Calculated properties

Q: What does DFT-r2SCAN give for Rb2Zr21O6N18 (P-62m)?
A: The total magnetic moment per atom is 0.00 μB/atom.